Crystal & System & Method & Remark & Minimum removal energy over the sites sampled, any ligands coming from the surface [eV] \\
\hline
(2×1) Ge(100) with H on every dimer atom, one each, after 3.1 nm⁻² of the H is displaced by Cl & removal of one surface atom as GeCl(g), 1.28 nm^2 surface supercell & RPBE//r2SCAN+rVV10 & not checked against measurements; an upper bound & 3.67 \\